Formula  Space group  Method  cV(298 K) [J g⁻¹ K⁻¹]
Ba3Al2F12  Pnnm  r2SCAN  0.508
Mg3V2O8  Cmce  r2SCAN  0.763